{"formula": "amorphous HfO2 with 6.7 OH per nm²", "case": "reaction SiMe3(NEt2) → SiMe3* + NEt2* (with one of the surface's OH pulled off it and onto the Si, so that the unit has no bond to the surface; SiMe3(NEt2) = (diethylamino)trimethylsilane), 1.19 nm² cell, gas at 10 Pa", "xc": "transition-state theory on ωB97M-V//r2SCAN+rVV10", "remark": "r2SCAN+rVV10 missed its lab check on sticking probabilities; a product has no bond to the surface, and might desorb; one patch of a glass that a learned potential made; the product can fall back, so it assumes a further step that takes 1 s; with estimated vibrations", "log10 of net reaction events per site per second at 150 °C, disregarding competing reactions": -11.8, "log10 of net reaction events per site per second at 250 °C, disregarding competing reactions": -12.8, "log10 of net reaction events per site per second at 350 °C, disregarding competing reactions": -13.5, "log10 of net reaction events per site per second at 450 °C, disregarding competing reactions": -14.0}
{"formula": "TiN(100) (clean surface)", "case": "reaction [C4H9S]* + Si2Cl6 → Cl* + [C4H9S]Si(SiCl3)Cl2 at a full inhibitor layer of butanethiol (bound by BuSH → C4H9S* + ½ H2; 5.6 per nm²), surface cell area 1.78 nm², p = 10 Pa", "xc": "transition-state theory on rev-vdW-DF2//r2SCAN+rVV10", "remark": "not checked against measurements; from a constrained structure, not a true saddle; the final products' energy is unknown; the reference layer relaxed to a lower form; the top may be a constrained point on the way into the layer; with estimated vibrations", "log10 of net reaction events per site per second at 250 °C, disregarding competing reactions": -33.5, "log10 of net reaction events per site per second at 400 °C, disregarding competing reactions": -26.3, "log10 of net reaction events per site per second at 550 °C, disregarding competing reactions": -21.7}
{"formula": "bare Cu(111) slab", "case": "reaction HfCl4 → HfCl4* (between the inhibitors) at a full inhibitor layer of phenylphosphonic acid (bound by PhPO3H2 → PC6H6O3* + ½ H2; 4.7 per nm²), less one molecule per cell,, surface cell area 1.48 nm², p = 10 Pa", "xc": "transition-state theory on optB88-vdW//r2SCAN+rVV10", "remark": "not checked against measurements; from a constrained structure, not a true saddle; the inhibitors move aside, over an unknown barrier; the top may be a constrained point on the way into the layer; with estimated vibrations", "log10 of net reaction events per site per second at 150 °C, disregarding competing reactions": 2.0, "log10 of net reaction events per site per second at 250 °C, disregarding competing reactions": 1.5, "log10 of net reaction events per site per second at 350 °C, disregarding competing reactions": 1.2}
{"formula": "methylated amorphous SiO2 with 2.8 × 10¹⁴ Si-CH3/cm² and 1.4 × 10¹⁴ OH/cm² (SiOCH model)", "case": "reaction Ru(acac)2(CO)2 → Ru(acac)2(CO)* + CO (Ru(acac)2(CO)2 = bis(acetylacetonato)dicarbonylruthenium) at a full inhibitor layer of acetic acid (bound by AcOH + OH* → C2H3O2* + H2O; 0.7 per nm²), surface cell area 1.45 nm², p = 10 Pa", "xc": "transition-state theory on optB88-vdW//r2SCAN+rVV10", "remark": "not checked against measurements; crowded by its periodic images; one patch of a glass that a learned potential made; the slab may have a lower form; with estimated vibrations", "log10 of net reaction events per site per second at 150 °C, disregarding competing reactions": -14.5, "log10 of net reaction events per site per second at 250 °C, disregarding competing reactions": -12.3, "log10 of net reaction events per site per second at 350 °C, disregarding competing reactions": -10.8}
{"formula": "bare W(110) slab", "case": "reaction Mo(cht)(CO)3 → Mo(cht)(CO)2* + CO* (Mo(cht)(CO)3 = tricarbonyl(cycloheptatriene)molybdenum) at a full inhibitor layer of 3-hexyne (bound by hexyne → C6H9* + ½ H2; 3.4 per nm²), less one molecule per cell,, surface cell area 1.48 nm², p = 10 Pa", "xc": "transition-state theory on r2SCAN+rVV10", "remark": "not checked against measurements; a spectator ligand has slipped on or left its metal; from a constrained structure, not a true saddle; the rate leaves out the wait in a deeper state, so may be far too fast; the top may be a constrained point on the way into the layer; with estimated vibrations", "log10 of net reaction events per site per second at 150 °C, disregarding competing reactions": 2.7, "log10 of net reaction events per site per second at 250 °C, disregarding competing reactions": 1.4, "log10 of net reaction events per site per second at 350 °C, disregarding competing reactions": 0.5}
{"formula": "bare Ru(0001) slab", "case": "reaction Hf(NMe2)4 → Hf(NMe2)3* + NMe2* (Hf(NMe2)4 = tetrakis(dimethylamido)hafnium) at a full inhibitor layer of CF3C2H4SH (bound by CF3C2H4SH → C3H4SF3* + ½ H2; 5.7 per nm²), less one molecule per cell,, surface cell area 1.57 nm², p = 10 Pa", "xc": "transition-state theory on r2SCAN+rVV10", "remark": "not checked against measurements; a surface atom is drawn up, over an unknown barrier; from a constrained structure, not a true saddle; the final products' energy is unknown; the reference layer relaxed to a lower form; with estimated vibrations", "log10 of net reaction events per site per second at 150 °C, disregarding competing reactions": -71.8, "log10 of net reaction events per site per second at 250 °C, disregarding competing reactions": -59.4, "log10 of net reaction events per site per second at 350 °C, disregarding competing reactions": -50.9}